First-principles data

## gas-phase dissociative electron attachment e⁻ + InF3(SMe2) → InF2(SMe2)⁻ + F
CCSD(T)//ωB97X-D3(BJ) results
remark: not checked against measurements
thermodynamic threshold energy at 0 K: 2.13 eV

## Rh(CH2CHCH2)(CO)2 + Ga(CH3)3 → Rh(CH3)(CO)2 + Ga(CH2CHCH2)(CH3)2 (gas-phase ligand exchange)
collision-limit rate theory on CCSD(T)//ωB97X-D3(BJ) results
remark: not checked against measurements; no saddle was found, and the real rate may be far lower
log10 of an upper bound on the high-pressure-limit rate coefficient in cm³ molecule⁻¹ s⁻¹ at 100 °C: -31.3
log10 of an upper bound on the high-pressure-limit rate coefficient in cm³ molecule⁻¹ s⁻¹ at 200 °C: -26.3
log10 of an upper bound on the high-pressure-limit rate coefficient in cm³ molecule⁻¹ s⁻¹ at 300 °C: -23.0
log10 of an upper bound on the high-pressure-limit rate coefficient in cm³ molecule⁻¹ s⁻¹ at 400 °C: -20.7

## hydroxylated α-Al2O3(0001), with 5.1 terminal OH and 5.1 bridging OH per nm², surface Al atom (bonded to 5 O; 1.6 Å below the adsorbate-free surface's top heavy atom) beside reacted BCl3 (split into BCl2 (on O) and Cl (on Al)), coverage 0.73 per nm²
r²SCAN+rVV10 results
remark: other products may be lower
length of the shortest aluminum–oxygen bond: 1.75 Å
largest bonded Al–O distance: 2.04 Å

## orthorhombic (Pca2_1) Hf0.5Zr0.5O2(001) ferroelectric capacitor with W(110) electrodes at zero bias, 8 cation planes thick, ordered alloy, bcc W strained to fit the film, single domain, polarization counted from cubic fluorite, with Sn in place of all the outermost cations at its top interface, polarized toward the top interface
r²SCAN+rVV10 results
remark: not checked against measurements; an interface reacted
out-of-plane polarisation at the film centre normalised to the bulk value: 114 %

## Ga_Hf defect near the interface between amorphous HfO2 and the amorphous In3GaZn2O8 beneath it, 5.8 Å into the amorphous HfO2 from interface 2, at a site bonded to 6 O, Fermi level at the VBM of amorphous In3GaZn2O8, against α-Ga and hcp Hf
HISS results
remark: one site in one model; a hybrid's energy for a metal is a doubtful reference; not checked against measurements
ΔEf, charge state +1: 4.98 eV
ΔEf, charge state 0: 7.10 eV
ΔEf, charge state -1: 8.61 eV

## gas-phase ligand exchange Ti(N(CH3)2)3Cp + AlCl3 → Ti(N(CH3)2)3Cl + AlCpCl2
ωB97X-D3(BJ) results
Ti–C bond distance (reacting bond, first reactant): 2.39 Å
Mayer bond index for the Ti-C bond that reacts in the first reactant: 1.74
Hirshfeld atomic charge on titanium in reactant 1: 0.44 e
Al–Cl bond length (reacting bond, second reactant): 2.07 Å
Mayer bond order in reactant 2 of the Al–Cl bond involved in the reaction: 1.27
Hirshfeld charge of the aluminum atom in the second reactant: 0.54 e

## in-diffusion of H at ferromagnetic Ni(111), weakest-bound of 7 H adatoms per supercell (14.7 atoms/nm²), from its preferred subsurface site in the top 2.15 Å to its preferred site 2.15 to 4.3 Å below the surface, others still adsorbed
rev-vdW-DF2 results
remark: not checked against measurements
overall ΔE‡ (no ZPE correction): 0.53 eV
barrier zero-point correction ΔZPE: 0.05 eV
pre-exponential factor k0 of the rate coefficient at 300 °C: 8.2e+12 s⁻¹

## Ga dangling bond (back-bonds to two As and one O) near Al2O3 on In0.5Ga0.5As(001) with a cation-terminated surface, 0.5 Å into the In0.5Ga0.5As from interface 2, the lower cation-terminated (001) face of In0.5Ga0.5As against Al2O3, total charge 0, reaction: Ga-Cl + H2O → Ga-OH + HCl
r²SCAN+rVV10 results
remark: one path at one site in one model; not checked against measurements
activation energy of the forward reaction: 1.64 eV
reverse reaction barrier: 0.04 eV
energy change of the reaction (products minus reactants): 1.59 eV

## amorphous In-Ga oxide (In:Ga = 1:5), Ga atom (bonded to 4 O at 1.83 to 1.89 Å), defect-free, quenched sample 5
HSE06 on r²SCAN geometries results
remark: such values missed their lab check; a learned potential made the glass; the sign means little, as η is near 1
⁷¹Ga quadrupole coupling C_Q (eQV_zz/h): 9.6 MHz

## α-cristobalite SiO2(101) with a single-silanol density of 4.9 nm⁻², band of the torsion of OH bonded to Si (one mode per cell) at the reacting site before the step Hf-O-H* + SiMe3(NMe2) → Hf-O-SiMe3* + HNMe2 (earlier: HfCl4 binds at O-H and loses Cl as HCl, then H2O replaces the grafted group's Cl with OH, releasing HCl (three times)), slab model with a cell area of 1.6 nm²
r²SCAN+rVV10 results
remark: such values missed their lab check in r2SCAN+rVV10
harmonic wavenumber: 814 1/cm

## bare (111) facet of bixbyite-structured In2O3, ligand transfer O* + TaF5 → O-TaF4* + F*, which hands F to a top In atom (originally bonded to 5 O), in-plane supercell area: 1.78 nm2
rev-vdW-DF2//r²SCAN+rVV10 results
remark: not checked against measurements; the ligand ends on another atom
reaction energy with the separated reactants as the zero of energy: -1.57 eV

## an O vacancy with added 2 H near the interface of HfO2 on Ge(001), 0.4 Å into the amorphous HfO2 from interface 1, the upper (001) face of Ge against HfO2
r²SCAN results
remark: one site in one model; a nearby site is lower; a lower state of another sort isn't counted; includes a wider rearrangement of the stack; a lower structure may be missing; a broken-symmetry spin state; the passivant doesn't stay bonded at the defect; not checked against measurements
passivation energy gain relative to 2 free H atoms (positive = bound), for charge +2 both with and without the added atoms: 6.86 eV

## bare Ge(100) surface with buckled (asymmetric) dimers ordered p(2×2), reaction MgCp2 → Mg(C5H5)* + C5H5* (dissociative adsorption), 1.28 nm² simulation cell
RPBE//r²SCAN+rVV10 results
remark: r2SCAN+rVV10 missed its lab check on barriers
barrier height with respect to an intermediate: 1.00 eV
ΔETS with reactants at infinite separation as reference: 1.13 eV
reverse reaction barrier measured from an intermediate: 0.30 eV
overall reaction barrier, maximum energy rise from any state to a subsequent state: 1.13 eV

## wet-etch step in which HF and H3O⁺ cleave the Si-O bond of Si(C6H5)(OH)2-OSiH3, a cluster representing a low-κ film or a silane monolayer, in aqueous solution, 3 extra explicit H2O, [preassociated etchant] = 1 M, associative mechanism
ωB97M-V/C-PCM//B3LYP-D4 results
remark: this method missed its lab check
effective activation Gibbs energy at 25 °C (maximum rise above the lowest preceding minimum, reactants included): 63.8 kJ/mol
decadic logarithm of the Eyring–Polanyi rate per bond in s⁻¹ at 25 °C with the pre-formed etchant complex at 1 mol dm⁻³: 1.6

## vacant O site near the boundary between HfO2 and GaN(0001), 3.5 Å deep in a-HfO2 on N-face GaN (000-1), interface 2, 4 Hf neighbours
HSE results
remark: one site in one model; shallow levels aren't counted; includes a wider rearrangement of the stack; a nearby site is lower; a lower state of another sort isn't counted; a lower structure may be missing
equilibrium defect charge state across the full band gap of GaN: 2 e

## AlN [P63mc], recoiling Al atom, wurtzite structure, bonded to 4 N, 192-atom cell at 0 K, kicked along [-0.52 1 -0.48 0.13], 41° from pointing at a bonded neighbour, on a line that passes 0.4 Å from the Al atom 3.1 Å ahead, one trajectory after a recoil of 61.6 eV
r²SCAN molecular dynamics results
PKA kinetic energy at t = 36.14 fs: 0.54 eV
PKA kinetic energy at t = 54.12 fs: 0.38 eV
PKA kinetic energy at t = 80.07 fs: 0.23 eV
PKA kinetic energy at t = 121.36 fs: 0.20 eV
PKA kinetic energy at t = 182.47 fs: 0.41 eV
PKA kinetic energy at t = 271.26 fs: 0.23 eV